Simulation summary

(100)-oriented GaIn₂As₂Sb surface (Imm2), 8.6 Å film by LDA => electron affinity 4.22 eV
(111)-oriented vacancy-ordered double perovskite SnCs₂I₆ surface, 13.3 Å film by PBEsol+D3 => electron affinity 5.37 eV
AgTaS3 (Cmcm), (110) surface, 13.2 Å film by rev-vdW-DF2 => electron affinity 5.61 eV
ordered CrI₀.₅ClBr₁.₅, 2D slab by LDA (remark: doubtful) => electron affinity 4.87 eV
(001)-oriented rutile GeO₂ surface (P4₂/mnm), 4.3 Å film by revTPSS => electron affinity 5.99 eV
(100)-oriented ZnCd₂S₃ surface (C2), 12.0 Å film by PBEsol => electron affinity 4.34 eV
SnSiO4 (Cmmm), (010) surface, 13.0 Å film by HSE06@PBE => electron affinity 5.54 eV
Hf2ZrS3Se3, neutral S-on-Se antisite (next to 1 Hf and 2 Zr) in a sheet, 27-atom cell by PBE => electron affinity 5.11 eV
(100)-oriented ordered Hg₀.₂Mg₀.₈Te surface (I4̄), 5.1 Å film by PBEsol => electron affinity 3.68 eV
(112̄0)-oriented AlGaNP surface (P3m1), 7.0 Å film by PBE => electron affinity 4.20 eV
LuScSbBi, (112̄0) slab, about 9 Å thick, with As for the outermost Bi by HSEsol => electron affinity 3.84 eV
ordered InTe₀.₅Se₀.₂₅S₀.₂₅, 2D slab by PBEsol (remark: doubtful) => electron affinity 4.22 eV